Relaxed structures from a DFT study of a Si dangling bond (backed by three Si, a centre of the Pb family) near the interface of HfO2/SiO2 on Si(110)

They can include metastable forms and reference structures, such as a clean host or a free molecule. Learned potentials proposed many of the starting structures, and made any amorphous part.

A reaction's end (H5Hf34O130Si122, net moment 1 μB), relaxed in r2SCAN:
291
Lattice="10.8885 0 0 0 11.549 0 -0.6497 0.8591 35.8661" pbc="T T T"
Si 2.447 5.907 0.17
Si 2.547 9.89 0.247
Si 6.763 3.953 0.317
Si 8 6.014 0.253
Si 1.191 7.938 0.319
Si 6.674 7.971 0.275
Si 7.888 10.011 0.337
Si 2.581 2.135 0.435
Si 1.206 0.24 0.535
Si 6.475 0.353 0.521
Si 8.075 2.018 0.496
Si 1.248 4.008 0.667
Si 3.946 5.981 2.083
Si 5.355 4.071 2.248
Si 9.326 5.99 2.248
Si 5.304 7.927 2.209
Si 3.876 9.811 2.232
Si 10.722 7.921 2.276
Si 9.322 9.854 2.265
Si 5.179 0.202 2.411
Si 10.762 0.172 2.44
Si 9.432 2.097 2.382
Si 3.93 2.178 2.351
Si 10.678 4.065 2.429
Si 2.585 5.988 4.102
Si 6.647 0.192 4.244
Si 7.992 2.128 4.241
Si 2.538 2.167 4.246
Si 6.658 4.075 4.21
Si 8.008 6 4.197
Si 1.183 7.894 4.206
Si 6.625 7.906 4.172
Si 2.557 9.8 4.201
Si 8.003 9.816 4.218
Si 1.242 0.194 4.297
Si 1.193 4.093 4.299
Si 5.279 0.208 6.147
Si 3.929 2.145 6.143
Si 5.285 4.069 6.124
Si 3.909 5.983 6.086
Si 9.357 5.992 6.135
Si 5.278 7.897 6.1
Si 3.934 9.821 6.126
Si 9.365 9.819 6.15
Si 10.724 0.203 6.159
Si 9.367 2.138 6.171
Si 10.724 4.074 6.224
Si 10.74 7.897 6.151
Si 1.229 0.203 8.031
Si 7.988 5.991 8.043
Si 6.608 7.896 8.033
Si 6.63 0.212 8.071
Si 2.577 2.139 8.071
Si 7.999 2.138 8.101
Si 1.211 4.058 8.145
Si 6.635 4.059 8.057
Si 2.582 5.97 8.068
Si 1.23 7.909 8.064
Si 2.586 9.83 8.069
Si 7.974 9.816 8.067
Si 9.413 6.004 9.911
Si 10.697 11.737 9.87
Si 3.895 2.146 10.025
Si 9.404 2.131 10.014
Si 5.313 4.035 10.008
Si 3.919 5.939 10.036
Si -0.137 7.926 9.973
Si 5.25 7.893 9.96
Si 3.913 9.835 10.039
Si 9.35 9.824 9.981
Si 5.272 11.761 9.992
Si -0.161 4.08 10.076
Si 6.857 4.028 11.815
Si 8.094 6.003 11.811
Si 6.705 7.883 11.788
Si 1.122 11.741 11.755
Si 2.367 2.178 11.853
Si 1.246 7.877 11.882
Si 6.673 11.779 11.873
Si 8.117 2.065 11.99
Si 2.547 5.948 11.993
Si 8.036 9.829 11.951
Si 2.523 9.854 11.979
Si 1.028 4.079 12.135
Si 5.37 4.103 13.537
Si 5.152 0.447 13.626
Si 3.827 2.348 13.604
Si 5.385 8.011 13.687
Si -0.122 11.717 13.712
Si 4.068 6.013 13.81
Si 9.288 6.005 13.819
Si -0.065 7.79 13.796
Si 4.101 9.93 13.758
Si 9.498 9.694 13.851
Si 9.233 1.904 14.125
Si 10.452 3.999 14.166
O 1.25 11.853 14.679
H 5.852 0.722 14.883
H 8.294 6.225 14.908
O 6.366 8.333 14.966
O 3.277 2.787 15.135
O 5.628 3.955 15.208
O 0.855 7.813 15.196
O 3.502 5.482 15.302
O 8.766 9.339 15.297
O 8.246 1.481 15.407
O 3.862 9.711 15.387
O 0.272 4.236 15.668
Si 4.101 4.035 15.852
Si 7.282 9.23 15.941
O 6.848 10.789 16.114
Si 1.259 11.541 16.253
O 0.433 10.158 16.408
Si 7.618 0.584 16.631
Si 0.932 8.627 16.583
Si 3.452 9.919 16.915
O 2.702 11.359 16.949
O 0.506 1.163 17.01
Si -0.111 4.51 17.205
O 2.425 8.686 17.212
O 4.048 3.924 17.442
O 9.423 5.399 17.359
O 7.199 8.491 17.36
O 6.534 1.415 17.532
O 8.793 11.65 17.643
O -0.046 8.016 17.688
O 10.426 3.178 18.049
O 1.083 5.259 18.009
O 4.543 9.931 18.113
Si 0.483 1.934 18.406
O 7.064 5.884 18.644
Si 8.655 5.76 18.713
O 1.944 2.315 19.013
Si 6.521 1.803 19.114
O 8.992 7.334 19.177
Hf 6.862 7.937 19.189
Si 10.492 8.006 19.245
O 7.32 3.165 19.346
Hf 3.659 3.719 19.358
Hf 9.129 11.137 19.501
O -0.102 1.015 19.645
Si 1.268 5.553 19.616
O 4.783 7.907 19.668
Si 4.237 9.484 19.665
O 5.012 2.059 19.756
O 2.854 5.588 19.856
O 7.724 9.624 19.89
O 7.266 0.613 19.978
O 0.602 6.993 20.002
O 10.392 9.45 19.972
O 9.012 4.987 20.094
O 2.74 9.804 20.13
O 0.596 4.373 20.487
O 5.035 4.778 20.506
Hf 7.012 4.551 20.731
O 5.238 10.121 20.762
O 6.713 6.72 21.018
Hf 1.624 1.467 21.075
O 3.005 2.962 21.147
Hf 4.498 6.637 21.419
O 9.047 11.296 21.54
Hf 6.924 10.765 21.616
O 3.189 12.033 21.791
Hf 10.11 4.661 21.93
Hf 4.601 2.109 21.987
O 3.099 7.965 22.019
O 0.736 11.203 21.993
O 6.404 3.059 22.062
O 9.559 7.445 22.092
Hf 2.501 9.999 22.142
Hf 10.006 9.433 22.234
O 8.088 5.025 22.536
O 7.81 9.211 22.606
O 5.669 12.012 22.631
O 9.458 2.873 22.684
O 1.027 2.168 22.828
O 3.411 5.574 22.8
Hf 7.747 7.126 22.816
O 0.958 8.783 22.948
O 0.531 5.549 23.003
O 5.616 7.403 23.108
Hf 10.151 0.88 23.23
Hf 1.795 6.981 23.456
O 3.769 2.892 23.73
Hf 7.593 2.911 23.75
O 3.795 10.019 23.762
O 8.243 0.973 23.891
O 9.809 10.492 23.896
O 5.992 4.685 24.447
Hf 4.025 4.835 24.538
Hf 4.891 8.492 24.627
O 6.299 10.127 24.625
Hf 4.98 11.678 24.579
Hf 1.918 2.297 24.745
O 6.061 1.877 24.797
O 8.349 6.732 24.756
O 3.342 7.123 24.838
O 0.197 1.15 25.011
O 3.139 0.768 25.257
O 2.091 4.28 25.276
O 0.699 6.815 25.364
Hf 8.289 10.543 25.403
O 7.974 3.52 25.648
Hf 7.165 5.447 26.014
O 5.878 7.084 26.004
O 9.728 9.222 26.006
Hf 9.81 7.343 26.122
O 8.88 12.034 26.486
O 4.528 9.238 26.61
O 5.279 11.806 26.64
Hf 6.459 2.342 26.74
O 3.904 5.42 26.654
Hf 1.761 5.684 26.808
O 1.609 2.047 26.884
Hf -0.098 12.068 27.049
O 7.383 9.827 27.065
O 4.41 2.567 27.178
O 8.591 6.143 27.333
Hf 3.265 0.792 27.411
O 6.243 4.275 27.402
O 1.75 10.837 27.378
Hf 4.479 7.341 27.471
O 0.154 4.663 27.563
O 2.466 7.552 27.615
Hf 5.749 10.207 27.93
O -0.104 7.405 27.985
Hf 1.129 9.04 28.266
Hf 4.407 4.179 28.414
O 6.804 1.643 28.527
O -0.421 1.752 28.489
O 2.468 4.561 28.479
O -0.499 10.451 28.459
Hf 1.049 3.042 28.696
Hf 9.783 5.663 28.973
O 4.923 6.054 29.035
O 5.38 8.501 28.953
O 4.302 11.434 29.019
O 2.64 1.831 29.262
O 8.023 11.281 29.638
O 8.26 4.607 29.707
Si 9.489 10.617 29.806
Si 7.304 1.149 29.968
O 0.207 4.326 30.136
O 1.721 8.967 30.085
O 4.691 3.286 30.302
O 9.165 9.133 30.254
Hf 4.106 1.137 30.594
O 8.347 2.176 30.624
O 9.75 6.723 30.645
Hf 5.364 7.205 30.649
O 6.032 0.902 30.927
O -0.494 11.438 30.861
Si 8.172 3.73 31.053
O 7.229 7.509 31.094
Si 8.794 7.889 31.192
O 3.973 8.366 31.371
Si 2.38 8.466 31.497
O 0.407 2.284 31.64
Si 0.052 3.875 31.704
Si 5.192 4.031 31.705
O 4.819 5.576 31.713
O 6.791 3.893 31.868
O 1.759 7.024 31.902
Si -0.245 0.86 32.114
O 9.386 4.071 32.094
O 3.271 11.763 32.11
O 1.088 4.64 32.681
O 9.08 8.38 32.708
O 1.997 9.486 32.682
O 4.428 3.068 32.794
O 9.252 1.059 32.91
Si 2.267 11.012 33.133
O 0.835 11.751 33.106
Si 1.274 6.184 33.188
O -0.19 6.608 33.707
Si 9.597 7.72 34.068
Si 4.346 3.041 34.425
H 9.125 4.418 34.447
Si 8.926 1.095 34.484
O 2.287 6.428 34.456
O 2.75 10.955 34.693
O 8.375 6.999 34.839
O 8.038 2.393 34.883
O 2.796 3.072 34.889
O 5.113 4.393 34.919
O 8.184 11.255 34.894
O 5.004 1.671 35.003
H 9.612 4.599 34.984
H 5.109 8.812 34.96
O -0.599 8.864 34.981
O -0.552 1.272 35.219

A reaction's end (H5Hf34O130Si122, net moment 1 μB), relaxed in r2SCAN:
291
Lattice="10.8885 0 0 0 11.549 0 -0.6497 0.8591 35.8661" pbc="T T T"
Si 2.412 2.142 0.225
Si 2.385 5.869 0.18
Si 6.804 3.926 0.312
Si 8.028 5.982 0.274
Si 1.177 7.927 0.316
Si 6.651 7.908 0.262
Si 2.618 9.832 0.269
Si 7.798 9.983 0.277
Si 6.475 0.365 0.506
Si 8.133 1.994 0.531
Si 1.025 4.002 0.525
Si 1.161 0.073 0.568
Si 3.905 5.926 2.081
Si 5.305 4 2.199
Si 5.289 7.857 2.204
Si 3.909 9.766 2.244
Si 9.285 9.852 2.205
Si 3.802 2.13 2.254
Si 9.32 5.991 2.276
Si 10.705 7.931 2.271
Si 5.136 0.213 2.371
Si 9.416 2.104 2.449
Si 10.726 0.17 2.475
Si 10.668 4.067 2.463
Si 2.568 5.97 4.109
Si 6.599 0.184 4.219
Si 2.516 2.146 4.224
Si 6.608 4.046 4.183
Si 7.971 5.972 4.2
Si 1.169 7.884 4.197
Si 6.6 7.874 4.171
Si 2.552 9.782 4.196
Si 7.959 9.802 4.166
Si 1.228 0.172 4.307
Si 7.951 2.11 4.27
Si 1.185 4.077 4.313
Si 5.255 0.191 6.138
Si 3.907 2.126 6.123
Si 5.259 4.052 6.113
Si 3.889 5.97 6.09
Si 9.331 5.97 6.13
Si 5.257 7.882 6.1
Si 10.711 7.883 6.134
Si 3.913 9.803 6.128
Si 9.327 9.803 6.113
Si 10.696 0.18 6.157
Si 9.342 2.119 6.183
Si 10.699 4.056 6.223
Si 6.614 4.044 8.046
Si 7.967 5.975 8.04
Si 6.589 7.882 8.03
Si 7.954 9.802 8.048
Si 1.202 11.734 8.027
Si 6.609 0.197 8.06
Si 2.553 2.122 8.054
Si 7.977 2.123 8.109
Si 1.189 4.041 8.14
Si 2.555 5.958 8.064
Si 1.199 7.895 8.053
Si 2.56 9.813 8.066
Si 9.392 5.989 9.908
Si 10.676 11.724 9.868
Si 3.873 2.132 10.01
Si 9.383 2.118 10.018
Si 5.29 4.023 9.996
Si 3.896 5.927 10.03
Si -0.161 7.913 9.966
Si 5.23 7.88 9.956
Si 3.89 9.82 10.034
Si 9.329 9.812 9.967
Si 5.25 11.748 9.981
Si -0.181 4.067 10.073
Si 2.35 2.166 11.845
Si 6.835 4.017 11.805
Si 8.074 5.991 11.808
Si 6.686 7.872 11.785
Si 1.103 11.73 11.751
Si 1.224 7.865 11.876
Si 8.016 9.82 11.939
Si 6.651 11.768 11.862
Si 8.094 2.055 11.989
Si 2.529 5.939 11.99
Si 2.502 9.841 11.974
Si 1.012 4.068 12.131
Si 5.35 4.094 13.529
Si 5.133 0.435 13.617
Si 3.809 2.337 13.6
Si 5.368 8.003 13.684
Si -0.14 11.715 13.707
Si 4.051 6.004 13.807
Si 9.269 5.999 13.816
Si -0.085 7.787 13.792
Si 9.48 9.691 13.841
Si 4.081 9.919 13.751
Si 9.214 1.901 14.121
Si 10.436 3.995 14.163
O 1.232 11.858 14.673
H 5.842 0.699 14.871
H 8.275 6.217 14.905
O 6.347 8.336 14.963
O 3.262 2.778 15.131
O 5.613 3.945 15.2
O 0.835 7.816 15.192
O 3.487 5.472 15.299
O 8.747 9.341 15.287
O 8.231 1.478 15.405
O 3.844 9.704 15.38
O 0.259 4.235 15.664
Si 4.088 4.026 15.847
Si 7.267 9.23 15.938
O 6.836 10.789 16.122
Si 1.248 11.546 16.248
O 0.419 10.164 16.401
Si 7.609 0.585 16.633
Si 0.915 8.632 16.577
Si 3.438 9.917 16.908
O 2.693 11.36 16.938
O 0.504 1.17 17.011
Si -0.117 4.515 17.202
O 2.407 8.688 17.208
O 4.04 3.917 17.438
O 9.418 5.404 17.358
O 7.191 8.487 17.355
O 6.529 1.42 17.533
O 8.789 11.655 17.642
O -0.063 8.025 17.684
O 1.078 5.268 18.001
O 10.425 3.185 18.05
O 4.53 9.931 18.104
Si 0.484 1.941 18.407
O 7.062 5.89 18.646
Si 8.653 5.766 18.714
O 1.945 2.324 19.015
Si 6.521 1.813 19.114
O 8.989 7.34 19.18
Hf 6.862 7.945 19.189
Si 10.487 8.016 19.243
O 7.317 3.178 19.343
Hf 3.659 3.728 19.358
Hf 9.131 11.149 19.501
O -0.099 1.023 19.645
Si 1.268 5.563 19.608
O 4.784 7.918 19.672
Si 4.234 9.494 19.66
O 5.013 2.068 19.758
O 2.854 5.597 19.846
O 7.723 9.636 19.881
O 7.27 0.626 19.978
O 0.603 7.003 19.994
O 10.39 9.459 19.972
O 9.012 4.995 20.095
O 2.738 9.812 20.131
O 0.597 4.385 20.484
O 5.036 4.788 20.509
Hf 7.013 4.561 20.733
O 5.236 10.14 20.751
O 6.716 6.728 21.018
Hf 1.625 1.479 21.078
O 3.007 2.973 21.148
Hf 4.503 6.649 21.421
O 9.046 11.307 21.541
Hf 6.923 10.774 21.61
O 3.193 12.044 21.788
Hf 10.116 4.676 21.93
Hf 4.606 2.119 21.985
O 3.104 7.979 22.024
O 0.737 11.214 21.997
O 6.409 3.071 22.065
O 9.564 7.455 22.092
Hf 2.505 10.011 22.144
Hf 10.008 9.445 22.234
O 8.094 5.036 22.54
O 7.807 9.217 22.591
O 5.677 12.025 22.634
O 9.467 2.885 22.683
O 1.035 2.176 22.836
O 3.416 5.588 22.803
Hf 7.753 7.137 22.817
O 0.538 5.563 23.003
O 0.961 8.796 22.951
O 5.621 7.417 23.104
Hf 10.157 0.891 23.24
Hf 1.8 6.996 23.461
O 3.778 2.903 23.731
Hf 7.602 2.931 23.753
O 3.808 10.041 23.757
O 8.258 0.996 23.909
O 9.801 10.499 23.898
O 6.003 4.706 24.447
Hf 4.036 4.845 24.536
Hf 4.899 8.512 24.619
O 6.314 10.145 24.633
Hf 4.996 11.698 24.585
Hf 1.927 2.307 24.75
O 6.074 1.898 24.803
O 8.36 6.765 24.76
O 3.351 7.145 24.839
O 0.211 1.155 25.019
O 3.155 0.788 25.268
O 2.098 4.291 25.273
O 0.701 6.829 25.37
Hf 8.303 10.564 25.425
O 7.988 3.545 25.647
Hf 7.177 5.472 26.015
O 5.888 7.107 26
O 9.754 9.258 26.031
Hf 9.82 7.373 26.134
O 8.897 12.057 26.502
O 3.914 5.432 26.645
O 4.529 9.261 26.598
O 5.297 11.829 26.645
Hf 6.483 2.362 26.748
Hf 1.767 5.69 26.806
O 1.62 2.068 26.896
O 7.395 9.847 27.086
Hf -0.081 12.088 27.064
O 4.434 2.583 27.189
O 8.602 6.165 27.336
Hf 3.28 0.819 27.423
O 6.262 4.297 27.404
O 1.77 10.858 27.383
Hf 4.476 7.36 27.457
O 0.162 4.683 27.574
O 2.465 7.563 27.606
Hf 5.744 10.224 27.923
O -0.103 7.436 27.998
Hf 1.147 9.062 28.269
Hf 4.423 4.205 28.41
O 6.865 1.666 28.529
O -0.404 1.772 28.505
O 2.482 4.576 28.477
O -0.463 10.482 28.492
Hf 1.063 3.063 28.717
O 5.353 8.528 28.944
Hf 9.795 5.693 28.982
O 4.926 6.083 29.024
O 4.329 11.465 29.026
O 2.66 1.854 29.278
O 8.283 4.631 29.726
O 8.087 11.318 29.683
Si 9.549 10.656 29.854
Si 7.351 1.182 29.979
O 0.223 4.367 30.141
O 1.767 8.993 30.079
O 4.734 3.316 30.287
O 9.241 9.177 30.322
Hf 4.144 1.169 30.605
Hf 5.37 7.241 30.636
O 8.381 2.208 30.659
O 9.763 6.75 30.66
O 6.068 0.935 30.923
O -0.422 11.47 30.907
O 7.241 7.551 31.02
Si 8.204 3.765 31.08
Si 8.801 7.914 31.201
O 4.015 8.426 31.395
Si 2.419 8.512 31.5
O 0.444 2.33 31.631
Si 0.077 3.917 31.711
Si 5.223 4.064 31.691
O 4.84 5.607 31.7
O 6.818 3.931 31.885
O 1.824 7.059 31.902
Si -0.175 0.909 32.146
O 9.417 4.111 32.122
O 3.344 11.775 32.13
O 1.129 4.675 32.673
O 8.992 8.364 32.745
O 1.999 9.535 32.671
O 4.454 3.084 32.762
O 9.34 1.107 32.97
O 0.928 11.848 33.143
Si 1.304 6.22 33.171
Si 2.326 11.043 33.151
O -0.168 6.659 33.639
Si 9.59 7.71 34.073
Si 4.415 3.074 34.396
Si 8.908 0.973 34.51
O 2.276 6.429 34.475
O 2.804 10.942 34.712
O 7.898 11.263 34.717
O 5.236 4.407 34.845
O 2.897 3.167 34.903
O 8.434 6.915 34.878
O 5.059 1.693 34.961
O 8.301 2.398 35.014
H 5.076 8.713 34.956
O -0.62 8.867 34.982
H 0.704 2.449 35.053
H -0.635 4.789 35.3
O 10.205 12.159 35.374
